Calculated properties

Crystal & Theory & Remark & ΔE of reaction with adsorbates at infinite separation [eV] \\
\hline
cleavage of hydrogen from surface-bound SiH$_3$, with SiH$_2$ and H both staying adsorbed, on Mo$_5$Si$_3$(110) terminated by silicon & r2SCAN+rVV10//rev-vdW-DF2 & not checked against measurements & 0.00 \\